Computed values

SnSi5C6 (C2), under an applied pressure of 20 GPa
functional: DFT (PBE)
electron band mass: 0.29 mₑ